Computed values

Crystal  System  Functional  Remark  Result
non-crystalline In–Ga–Zn oxide with [In]:[Ga]:[Zn] = 2:1:3  Zn atom (neighbours O at 1.92, 1.96 and 1.99 Å; H at 1.65 Å; nearest metal Zn at 2.59 Å; 1.65 Å from the defect) at interstitial H (charge -1; as H on metal; nearest metals Zn at 1.6 Å, Zn at 1.7 Å, Ga at 2.5 Å, Zn at 2.5 Å and Ga at 3.0 Å)  LAK on r²SCAN geometries  such values missed their lab check; a learned potential made the glass; usually not the lowest form at this charge  nuclear quadrupole coupling constant C_Q of ⁶⁷Zn 18.7 MHz; asymmetry ηQ of the quadrupole coupling tensor 0.42
bare Mo(110)  band of the antisymmetric N-H stretch of NH2 bonded to Mo and N (one mode per cell) at the reacting site after the step N2H4 → NHNH2* + H* (N2H4 dissociates at a bond to H), 1.1 nm² cell  GGA-PBEsol  the product may have lower forms  mean bond length ⟨r⟩ of the stretching bonds 1.031 Å